First-principles data

We ran HSE06, with a core hole and no reference on Ta3GaO9 (Pmc21) and found that its average O 1s binding energy (HSE06, core hole) is 526.81 eV.